Calculations on Sn$_2$Te$_2$Se [Cmc2$_1$] (-1.5% uniaxial strain along [100]) with BEEF-vdW yield a density of electronic states g(E) within roughly 0.2 eV on either side of the Fermi level of 0.496 states/eV per atom. With TM, we obtain for V$_4$Al$_3$ [I4/mmm] a density of electronic states g(E) within roughly 0.2 eV on either side of the Fermi level of 0.590 states/eV per atom. Calculations on NiCu [Pm$\bar{3}$m] with r²SCAN yield a density of electronic states g(E) within roughly 0.2 eV on either side of the Fermi level of 1.385 states/eV per atom, a mean carrier speed at the Fermi energy of 2.058 10⁵ m/s, a spin polarization near E$_F$ of -70.12 % and a highest spin magnetic moment among all atomic sites of 0.235 μB. With HSE12, we obtain for Hf$_4$Zr$_2$FeAs$_2$ [Amm2] (-2% uniaxial strain along [010]) a density of electronic states g(E) within roughly 0.2 eV on either side of the Fermi level of 0.418 states/eV per atom, a ΔE vs. the undeformed cell of 4.804 meV per atom and a uniaxial stress σ (positive in tension) of -4.160 GPa. With GGA-PBEsol, we obtain for Ga$_3$BN$_3$Sb [Cm] (at 9 GPa) a density of electronic states g(E) within roughly 0.2 eV on either side of the Fermi level of 0.260 states/eV per atom. Calculations on Bi-IV [Cmce] with r²SCAN yield a density of electronic states g(E) within roughly 0.2 eV on either side of the Fermi level of 0.514 states/eV per atom. With r²SCAN+rVV10, we obtain for TiMnInC [P6$_3$mc] a density of electronic states g(E) within roughly 0.2 eV on either side of the Fermi level of 0.452 states/eV per atom, a spin polarization near E$_F$ of 26.99 % and a highest spin magnetic moment among all atomic sites of 3.128 μB. With GGA-PBEsol, we obtain for CoFe$_3$Ni$_4$ [P4/mmm] a density of electronic states g(E) within roughly 0.2 eV on either side of the Fermi level of 0.758 states/eV per atom, a spin polarization near E$_F$ of -45.23 % and a highest spin magnetic moment among all atomic sites of 2.510 μB.